First-principles data

- Ca2Cu3Al5 (Ibam): r²SCAN plasma energy 4.94 eV, r.m.s. Fermi speed 6.56 ×10⁵ m/s, figure of merit ρ0λ 14.0 ×10⁻¹⁶ Ω m², lowest Drude plasma frequency 4.57 eV, Drude plasma energy (maximum over directions) 5.30 eV, resistivity–mean free path product along the best axis 12.0 ×10⁻¹⁶ Ω m²
- ScZr2Cu (P4mm): r²SCAN plasma energy 3.15 eV, r.m.s. Fermi speed 3.19 ×10⁵ m/s, figure of merit ρ0λ 16.9 ×10⁻¹⁶ Ω m², lowest Drude plasma frequency 2.84 eV, Drude plasma energy (maximum over directions) 3.29 eV, resistivity–mean free path product along the best axis 15.3 ×10⁻¹⁶ Ω m²